Simulation summary

* lithium niobite (LiNbO2), [11-20] axis strained uniaxially by -1%: PET-OMat-S+D3(BJ) (machine-learned potential) energy relative to the unstrained cell 1.266 meV/atom, uniaxial stress, positive in tension -4.069 GPa
* Ta2W5 in R-3m: EAM (force field) elastic constant C44 120.4 GPa, Poisson's ratio (Hill average) 0.297, longitudinal speed of sound in a polycrystal 4.858 km/s, transverse speed of sound in a polycrystal 2.610 km/s, elastic Debye temperature 341.7 K
* Mg4AuGa in I422: PET-OMat-S (machine-learned potential) (remark: without LO-TO splitting) highest zone-center phonon 250 cm⁻¹
* Zn4SiGeO8 in F-43m: MACE-MPA-0 (machine-learned potential) shear modulus (Hill average) 61.28 GPa, Young's modulus (Hill average) 164.0 GPa, highest zone-centre vibration of the computed cell 744.5 cm⁻¹, energy of mixing from Zn2GeO4 and Zn2SiO4 in the Fd-3m structure 1.464 meV/atom, Poisson's ratio (Hill average) 0.338, longitudinal speed of sound in a polycrystal 6.728 km/s
* MgCdZnS3 in P1: DFT-r2SCAN lowest optical phonon at the zone centre (negative if imaginary) 54.77 cm⁻¹, mean electronic relative permittivity 4.815, long-wavelength refractive index (mean over directions) 2.194
* Pd2AuAl3 in P4/mmm, same cell size and shape as Pd2NiAl3: DFT-r2SCAN mean distance to the nearest neighbour 2.572 Å, mean distance from the Au site to its 8 nearest neighbours 2.654 Å
* Li2HgI4 in P-42m: DFT (LDA) (remark: without LO-TO splitting) highest zone-center phonon 338 cm⁻¹
* Ba2V2Se2OF2 in I4/mmm: LDA+U (remark: not the ground state) largest spin moment on one atom 2.559 μB
* Be4SO3 in Amm2, +2% isotropic strain within the (001) plane: r2SCAN+D3(BJ) volume 9.0 Å³ per atom
* Sr3InO in Pm-3m: optB88-vdW formation energy -1.48 eV per atom
* MoVS2Se2 in P3m1: HSE06+D3(BJ) (remark: without LO-TO splitting) highest zone-center phonon 470 cm⁻¹
* RbAlO2 in I-42d: DFT-HSE06 calculated band gap 5.66 eV